First-principles data

Q: What does CCSD(T)//ωB97X-D3(BJ) give for the EI fragmentation SiH$_{2}$(OH) + e⁻ → [OH]⁺ + SiH$_{2}$ + 2e⁻ (gas phase) (remark: not checked against measurements)?
A: The reaction threshold energy from thermochemistry at 0 K is 17.15 eV.